Simulation summary

HfO<sub>2</sub>(001) (monoclinic, aminated, 3.8 bridging NH<sub>2</sub> + 3.8 bridging OH per nm²), surface Hf atom (bonded to 6 O and N, and to F of the adsorbate; 1.4 Å below the adsorbate-free surface's top heavy atom) beside reacted XeF2 (split into Xe (with no bond to the surface) and 2 × F (on Hf)), 0.95 nm⁻² coverage / PBEsol ΔSCF on r2SCAN+rVV10 geometries (remark: its lab check passed, but had no case like this; the surface is metastable, as it has a lower form; its calibration, in a metal, may not carry over; other products may be lower; less sure for a transition metal in a compound) / Hf 4f7/2 binding energy (referenced to the vacuum level of the adsorbate-free surface, calibrated to one measured line) 20.62 eV